Calculations on YScTa2O8 in P2 with DFT (PBE) yield a calculated E_g^dir of 4.294 eV.
With GFN1-xTB (tight binding), we obtain for Ge2Si2Sn in Cm a volume per atom of 24.6 A^3/atom.